Simulation summary

At the ωB97X-D3(BJ) level, the homogeneous gas reaction in which ScH₂Br and BH₃ swap ligands to yield ScH₃ and BH₂Br shows a newly formed Sc–H bond distance in product 1 of 1.82 angstrom, a Mayer bond order between the newly bonded Sc and H atoms in the first product of 0.96, a q_Sc (Hirshfeld, product 1) of 0.73 e, a length of the newly formed B–Br bond in the second product of 1.89 angstrom, a B-Br Mayer BO (bond formed, product 2) of 1.34 and a Hirshfeld partial charge q(B) in the second product of 0.15 e.